Calculated properties

- a free-standing (100) film of 6 cation layers cut from β (C2/m) Ga2O3, indexed on a 12.2 × 3.0 × 5.8 Å cell, 2×1 cell, bare, doped with 1 Mg for Ga and 1 interstitial H per 35 Å² cell, dopants in the second cation layer: one-shot HSE06 on r2SCAN+rVV10 orbitals and geometries (remark: not checked against measurements) solution energy (taking up rock-salt MgO and H2O and giving off β-Ga2O3) -0.047 eV per Mg
- vacuum-separated HfO<sub>2</sub> (001) slab containing 6 cation layers and constructed from the monoclinic structure (space group P21/c), unpassivated slab, 2×1 in-plane supercell, 1 Mg in place of Hf and 1 missing O per 53 Å², dopants in the second cation plane: r2SCAN on r2SCAN+rVV10 geometries (remark: not checked against measurements) solution energy (taking up rock-salt MgO and giving off monoclinic HfO2) 1.104 eV per Mg, change on doping in the vacuum-level step (face near the dopants minus far face) 0.54 eV